rhombohedral MnTiF6 (space group #148)
functional: HSE06+BSE
exciton binding energy (lowest direct state): 1.415 eV
energy of the lowest optically active exciton: 2.208 eV